Calculated properties

| crystal | space group | case | theory | remark | result | expt. |
|---|---|---|---|---|---|---|
| MnGaGe | P4/nmm | +1% biaxial strain in the (100) plane | PBE | - | lattice constant c 5.932 Å; density 7.093 g/cm³; mean distance to the nearest neighbour 2.539 Å; shortest distance from Ge to its first shell of neighbours 2.529 Å; longest distance from Ge to its first shell of neighbours 2.793 Å; strain normal to the (100) plane -0.830 % | unstrained MnGaGe (Cu2Sb type, P4/nmm): a = 3.963, c = 5.895 Å |
| WAs | P63mc | - | WC | doubtful | mean Fermi velocity 3.513 10⁵ m/s | - |